Calculated properties

When Rb3NdHo2Te6 (C2/m) is calculated with r2SCAN+rVV10 shifted to the HSE06 gap, the refractive index at long wavelengths is 2.47, the electronic permittivity is 6.12, the refractive index at 589 nm is 2.77, the birefringence at long wavelengths is 0.158, the birefringence at 589 nm is 0.289 and the onset of direct absorption at 1 per μm is 2.81 eV.
We ran r2SCAN+rVV10 shifted to the HSE06 gap on C5H5CoN5O3 (P-1) and found that its refractive index at long wavelengths is 1.91, its electronic permittivity is 3.64, its refractive index at 589 nm is 2.01, its birefringence at long wavelengths is 0.586, its birefringence at 589 nm is 0.672 and its onset of direct absorption at 1 per μm is 2.71 eV.
We ran r2SCAN shifted to the HSE06 gap on Cs2Np2(PO4)F7 (P21/c) and found that its refractive index at long wavelengths is 1.64, its electronic permittivity is 2.70, its refractive index at 589 nm is 1.66, its birefringence at long wavelengths is 0.015, its birefringence at 589 nm is 0.018 and its Abbe number is 45.
We ran r2SCAN shifted to the HSE06 gap on SmMoO4Cl (C2/m) and found that its refractive index at long wavelengths is 1.94, its electronic permittivity is 3.75, its refractive index at 589 nm is 1.98, its birefringence at long wavelengths is 0.122, its birefringence at 589 nm is 0.134 and its Abbe number is 29.
We ran r2SCAN+rVV10 shifted to the HSE06 gap on Y6FeBr10 (P-1) and found that its refractive index at long wavelengths is 2.42, its electronic permittivity is 5.85, its refractive index at 589 nm is 2.60, its birefringence at long wavelengths is 0.192, its birefringence at 589 nm is 0.104 and its onset of direct absorption at 1 per μm is 0.79 eV.
We ran r2SCAN+rVV10 shifted to the HSE06 gap on Rb3Sm3ZrSe8 (R-3m) and found that its refractive index at long wavelengths is 2.35, its electronic permittivity is 5.53, its refractive index at 589 nm is 2.59, its birefringence at long wavelengths is 0.192, its birefringence at 589 nm is 0.316 and its onset of direct absorption at 1 per μm is 2.46 eV.
We ran r2SCAN shifted to the HSE06 gap on orthorhombic BaGeO3 and found that its refractive index at long wavelengths is 1.74, its electronic permittivity is 3.01, its refractive index at 589 nm is 1.76, its birefringence at long wavelengths is 0.028, its birefringence at 589 nm is 0.029 and its Abbe number is 49. In the lab, BaGeO3 (hexagonal) shows a refractive index of 1.678 (at 589 nm, least principal value).
When Zn3MnS4 (P3m1) is calculated with r2SCAN shifted to the HSE06 gap, the refractive index at long wavelengths is 2.29, the electronic permittivity is 5.24, the refractive index at 589 nm is 2.39, the birefringence at long wavelengths is 0.014, the birefringence at 589 nm is 0.023 and the Abbe number is 17.
We ran r2SCAN+rVV10 shifted to the HSE06 gap on KYHgS3 (Cmcm) and found that its refractive index at long wavelengths is 2.30, its electronic permittivity is 5.29, its refractive index at 589 nm is 2.43, its birefringence at long wavelengths is 0.196, its birefringence at 589 nm is 0.235 and its Abbe number is 12.
When Rb2CdP2O7 (P21/c) is calculated with r2SCAN shifted to the HSE06 gap, the refractive index at long wavelengths is 1.55, the electronic permittivity is 2.40, the refractive index at 589 nm is 1.56, the birefringence at long wavelengths is 0.010, the birefringence at 589 nm is 0.011 and the Abbe number is 67.
We ran r2SCAN shifted to the HSE06 gap on KAl2O2(PO4) (C2/c) and found that its refractive index at long wavelengths is 1.57, its electronic permittivity is 2.46, its refractive index at 589 nm is 1.58, its birefringence at long wavelengths is 0.020, its birefringence at 589 nm is 0.021 and its Abbe number is 82.
When LiBi2RuO6 (P21/c) is calculated with r2SCAN shifted to the HSE06 gap, the refractive index at long wavelengths is 2.92, the electronic permittivity is 8.53, the refractive index at 589 nm is 3.92, the birefringence at long wavelengths is 0.117, the birefringence at 589 nm is 0.594 and the onset of direct absorption at 1 per μm is 1.59 eV.
When Bi6Ti3MoO18 (P1) is calculated with r2SCAN shifted to the HSE06 gap, the refractive index at long wavelengths is 2.42, the electronic permittivity is 5.85, the refractive index at 589 nm is 2.52, the birefringence at long wavelengths is 0.073, the birefringence at 589 nm is 0.090 and the Abbe number is 18.
When Sr2P4O12·6H2O (P-1) is calculated with r2SCAN shifted to the HSE06 gap, the refractive index at long wavelengths is 1.54, the electronic permittivity is 2.36, the refractive index at 589 nm is 1.55, the birefringence at long wavelengths is 0.027, the birefringence at 589 nm is 0.028 and the Abbe number is 85.
We ran r2SCAN+U shifted to the HSE06 gap on K4CrO4 (P-1) and found that its refractive index at long wavelengths is 1.70, its electronic permittivity is 2.87, its refractive index at 589 nm is 1.73, its birefringence at long wavelengths is 0.030, its birefringence at 589 nm is 0.035 and its Abbe number is 22.
We ran r2SCAN+U shifted to the HSE06 gap on CdFe3(CO3)4 (P1) and found that its refractive index at long wavelengths is 1.79, its electronic permittivity is 3.20, its refractive index at 589 nm is 1.82, its birefringence at long wavelengths is 0.217, its birefringence at 589 nm is 0.233 and its Abbe number is 37.